We ran r2SCAN+rVV10 on the reaction AsH3(g) → AsH2* + H* (dissociative adsorption; AsH2 goes to the Ga atom and H to the As atom) at two bonded surface atoms (bare Ga and bare As) on clean (2×2)-reconstructed GaAs(111)A surface (cell cross-section 1.66 nm² parallel to the surface) and found that its ΔZPE‡ (transition state minus adsorbed state) is -0.09 eV, its difference in zero-point energy between the transition state and the separated reactants is -0.04 eV, its ZPE contribution to the adsorption energy of the precursor state before reaction is 0.05 eV and its zero-point energy correction to the reaction energy from the separated reactants to the product is 0.03 eV.
When the reaction O-H* + Si(OMe)4 + NH3 → O-Si(OMe)3* + MeOH + NH3 (first ligand exchange) on (101) face of α-cristobalite (SiO₂) bearing 4.9 single silanols (≡Si–OH) per square nanometre (calculated in a cell of 1.63 square nanometers) is calculated with r2SCAN+rVV10, the zero-point correction to the barrier height measured from the adsorbed reactants is -0.03 eV, the zero-point vibrational energy (ZPVE) correction to the transition state energy with respect to the isolated reactants is 0.07 eV, the zero-point correction to the co-adsorption energy of both molecules before reaction is 0.10 eV and the ZPE contribution to ΔE_rxn (separated products relative to separated reactants) is -0.03 eV.
We ran r2SCAN+rVV10 on the reaction O-H* + Si2Cl6 → O-Si(SiCl3)Cl2* + HCl (first ligand exchange; SiCl3 = trichlorosilyl) on hydroxylated bixbyite Y₂O₃(111) with 3.1 bridging OH/nm² (cell cross-section 1.94 nm² parallel to the surface) (remark: the saddle may be that of another motion) and found that its ΔZPE‡ (transition state minus adsorbed state) is -0.13 eV and its difference in zero-point energy between the transition state and the separated reactants is -0.07 eV.
When the etch step (*N)3Si(NH2) + HCl(g) → (*N)3SiCl + NH3(g) (HCl replacing NH2) on β-phase Si₃N₄ (10-10) surface functionalized with NH₂ at 4.5 groups/nm² and NH at 4.5 groups/nm² (computational cell spanning 1.32 nm² in the surface plane) is calculated with r2SCAN+rVV10 (remark: a proton is already shared or passed in the adsorbed state; the saddle covers only a later part of the step), the ΔZPE‡ (relative to the adsorbed state) is 0.02 eV.
We ran r2SCAN+rVV10 on the reaction O-H* + O-ZnEt* → (O)2Zn* + C2H6 (later ligand exchange; following O-H* + ZnEt2 → O-ZnEt* + C2H6; the grafted Zn is bonded to one O and one OH of the surface) on hydroxylated rutile SnO2(110), with 4.7 terminal OH and 4.7 bridging OH per nm² (1.29 nm² cell) (remark: sensitive to the slab's thickness) and found that its ZPE correction to E_a is -0.13 eV and its ΔE_ZPE of the reaction, with the products at infinite separation is -0.04 eV.
We ran r2SCAN+rVV10 on the reaction SiCl3* → SiCl2* + Cl* (decomposition of an adsorbed fragment; the group's Cl moves to a surface Si atom that is two bonds from its site, and its Si atom bonds to a surface Si atom that is bonded to its site) at two neighbouring rebonded atoms at a step's foot (Si-SiCl3 and Si-Cl) on rebonded SB step model of otherwise clean Si(001)-(2 × 1) (cell cross-section 4.73 nm² parallel to the surface) (remark: a bare dimer is flat rather than buckled in some state; its electronic state is in doubt; the steps were kept buckled, though a level form with spins is lower in some methods) and found that its ZPE correction to E_a is -0.02 eV and its ZPE(final state) − ZPE(initial state) is 0.01 eV.
When the reaction Zn(CH3)2(g) → ZnCH3* + CH3* (dissociative adsorption; ZnCH3 goes to the As atom and CH3 to the In atom) at two bonded surface atoms (bare In and bare As) on clean (110) face of InAs (cell cross-section 1.57 nm² parallel to the surface) is calculated with r2SCAN+rVV10, the ΔZPE‡ (transition state minus adsorbed state) is 0.02 eV, the difference in zero-point energy between the transition state and the separated reactants is 0.03 eV, the ZPE contribution to the adsorption energy of the precursor state before reaction is 0.02 eV and the zero-point energy correction to the reaction energy from the separated reactants to the product is 0.04 eV.
We ran r2SCAN+rVV10 on the etch step *Ga + *NH2 + HF(g) → *Ga-F + NH3(g) (HF turning NH2 into NH3; once the site has reacted with 1 HF) on GaN(10-10), with one F on each top Ga and one H on each top N (0.99 nm² cell) (remark: the saddle covers only a later part of the step) and found that its ΔZPE‡ (relative to the adsorbed state) is -0.04 eV and its zero-point correction to the barrier measured from the separated reactants is 0.04 eV.
We ran r2SCAN+rVV10 on the reaction H(g) + CH3* → CH4(g) (abstraction by a radical) at a surface Si atom at a step's edge on otherwise H-covered 4H-SiC(000-1) with bilayer steps (a neighbouring Si bears H, 2.62 nm² cell) and found that its ΔZPE‡ (transition state minus adsorbed state) is 0.05 eV, its difference in zero-point energy between the transition state and the separated reactants is 0.07 eV and its ZPE contribution to the adsorption energy of the precursor state before reaction is 0.02 eV.
When the reaction O-AlEt2* + H2O → O-AlEt(OH)* + C2H6 (co-reactant's ligand exchange; following O-H* + AlEt3 → O-AlEt2* + C2H6; the grafted Al is bonded to one O and one OH of the surface) on hydroxylated (0001) surface of hexagonal La₂O₃ with 10.0 OH groups per nm² (cell cross-section 1.20 nm² parallel to the surface) is calculated with r2SCAN+rVV10 (remark: the saddle covers only a later part of the step), the ΔZPE‡ (transition state minus adsorbed state) is -0.07 eV and the difference in zero-point energy between the transition state and the separated reactants is 0.04 eV.
When the reaction Et* + H* → C2H6 (ligand's removal by adsorbed hydrogen; following C2H6 → Et* + H*) on clean Ta(110) (cell cross-section 1.23 nm² parallel to the surface) is calculated with r2SCAN+rVV10, the ZPE correction to E_a is -0.08 eV and the ΔE_ZPE of the reaction, with the products at infinite separation is 0.15 eV.
We ran r2SCAN+rVV10 on the ligand transfer F* + SiCl4 → Cl* + SiFCl3, which hands Cl to a top Sc atom (originally bonded to 5 F) on 5-coordinated surface site of ScF₃ (100) (simulation cell with a 1.62 nm² cross-section parallel to the surface) and found that its zero-point energy correction to the activation barrier, relative to the adsorbed state is 0.00 eV, its ΔZPE‡ (separated reactants → TS) is 0.02 eV, its zero-point energy contribution to the adsorption energy prior to reaction is 0.02 eV and its ZPVE correction to ΔE_rxn (separated products relative to separated reactants) is 0.02 eV.
When the reaction CH3* + H* → CH4(g) (recombinative desorption) at two neighbouring top atoms (In-CH3 and In-H) on otherwise H-terminated InN(0001) (75% H coverage of the top-layer atoms, lateral cell area 1.30 nm²) is calculated with r2SCAN+rVV10, the ZPE correction to E_a is -0.06 eV and the ΔE_ZPE of the reaction, with the products at infinite separation is 0.08 eV.
We ran r2SCAN+rVV10 on the reaction O-InMe2* + O3 → O-InMe(OOOMe)* (oxidant's insertion; following O-H* + InMe3 → O-InMe2* + CH4; the grafted In is bonded to one O and one OH of the surface) on hydroxylated bixbyite In₂O₃(111) with 3.4 bridging OH/nm² (cell cross-section 1.78 nm² parallel to the surface) (remark: the saddle may be that of another motion; the surface has already gained unpaired spins) and found that its ΔZPE‡ (transition state minus adsorbed state) is 0.00 eV.
When the reaction O-H* + WCl6 → O-WCl5* + HCl (first ligand exchange) on α-Al₂O₃(0001) bearing 15.3 bridging OH per nm² (hydroxylated) (calculated in a cell of 1.37 square nanometers) is calculated with r2SCAN+rVV10 (remark: the saddle covers only a later part of the step), the zero-point correction to the activation barrier (from the start of the path) is -0.07 eV and the zero-point vibrational energy (ZPVE) correction to the transition state energy with respect to the isolated reactants is -0.09 eV.
When the etch step *RuCl3 + *Cl → RuCl4(g) (the Ru is an adatom, and takes Cl from the terrace) on RuAl(110) surface carrying 6.0 Cl atoms per nm² on its terrace (simulation cell with a 1.00 nm² cross-section parallel to the surface) is calculated with r2SCAN+rVV10 (remark: r2SCAN+rVV10's magnetism here may be an artefact; the saddle may be that of another motion), the ZPVE correction to the reaction barrier is -0.01 eV.
We ran r2SCAN+rVV10 on the reaction NH3 → NH2* + H* (dissociative adsorption) on hexagonal BN monolayer (calculated in a cell of 1.35 square nanometers) and found that its zero-point correction to the barrier height measured from the adsorbed reactants is -0.03 eV, its zero-point vibrational energy (ZPVE) correction to the transition state energy with respect to the isolated reactants is -0.02 eV, its zero-point vibrational energy (ZPVE) correction to the adsorption energy prior to reaction is 0.01 eV and its zero-point correction to the reaction energy from the separated reactants to the product is 0.07 eV.
We ran r2SCAN+rVV10 on the reaction O-H* + SiH2(NEt2)2 → O-SiH2(NEt2)* + HNEt2 (first ligand exchange) on hydroxylated monoclinic ZrO2(-111), with 2.3 terminal OH, 2.3 bridging OH and 2.3 H2O per nm² (1.33 nm² cell) (remark: the saddle covers only part of the step) and found that its zero-point contribution to the activation energy from an intermediate is -0.04 eV and its difference in zero-point energy between the transition state and the separated reactants is 0.05 eV.
When the etch step CH3F(g) → CH3 (on 1 Ni) + F (on 1 Ni) (CH3F breaking its C-F bond) on adsorbate-free NiO(100) (simulation cell with a 1.38 nm² cross-section parallel to the surface) is calculated with r2SCAN+rVV10 (remark: no Hubbard U), the zero-point energy correction to the activation barrier, relative to the adsorbed state is -0.17 eV, the ΔZPE‡ (separated reactants → TS) is -0.12 eV, the zero-point energy contribution to the adsorption energy prior to reaction is 0.05 eV and the zero-point energy correction to the reaction energy, from separated reactants to product is -0.05 eV.
We ran r2SCAN+rVV10 on the reaction OMe* → H2C=O* + H* (ligand's decomposition on a metal; following MeOH → OMe* + H) on clean Rh(111) (cell cross-section 0.99 nm² parallel to the surface) (remark: r2SCAN+rVV10's magnetism here may be an artefact) and found that its ZPE correction to E_a is -0.16 eV and its ZPE(final state) − ZPE(initial state) is -0.16 eV.
We ran r2SCAN+rVV10 on the reaction As(CH3)3(g) → As(CH3)2* + CH3* (dissociative adsorption; As(CH3)2 goes to the P atom and CH3 to the Ga atom) at two bonded surface atoms (bare Ga and bare P) on clean GaP(110) (1.25 nm² cell) and found that its zero-point correction to the barrier height measured from the adsorbed reactants is -0.09 eV, its zero-point vibrational energy (ZPVE) correction to the transition state energy with respect to the isolated reactants is -0.04 eV, its zero-point vibrational energy (ZPVE) correction to the adsorption energy prior to reaction is 0.05 eV and its zero-point correction to the reaction energy from the separated reactants to the product is 0.01 eV.
We ran r2SCAN+rVV10 on the ligand transfer F* + MoO2Cl2 → Cl* + MoO2FCl, which hands Cl to a top La atom (originally bonded to 9 F) on LaF₃ (0001) (simulation cell with a 1.33 nm² cross-section parallel to the surface) and found that its zero-point energy correction to the activation barrier, relative to the adsorbed state is 0.00 eV, its ΔZPE‡ (separated reactants → TS) is 0.03 eV and its zero-point energy contribution to the adsorption energy prior to reaction is 0.03 eV.
When the reaction N-H* + Si2Cl6 → N-Si(SiCl3)Cl2* + HCl (first ligand exchange; SiCl3 = trichlorosilyl) on AlN(10-10) surface with one NH₂ bonded to each topmost Al atom and one H to each topmost N atom (calculated in a cell of 0.93 square nanometers) is calculated with r2SCAN+rVV10 (remark: the saddle may be that of another motion), the zero-point correction to the barrier height measured from the adsorbed reactants is -0.04 eV and the zero-point vibrational energy (ZPVE) correction to the transition state energy with respect to the isolated reactants is 0.04 eV.
When the reaction GeH3* → GeH2* + H* (decomposition of an adsorbed fragment; the group's H moves to a surface Si atom that is two bonds from its site) at the two atoms of one dimer (Si-GeH3 and Si-H) on otherwise uncovered Si(001)-2×1 surface, one Ge atom buried just below the reacting site (cell cross-section 2.36 nm² parallel to the surface) is calculated with r2SCAN+rVV10, the ZPE correction to E_a is -0.04 eV.